Computed values

PBEsol predicts that BiO2Sr2Te3Y (Cm) has a V/N of 27.0 Å^3/atom.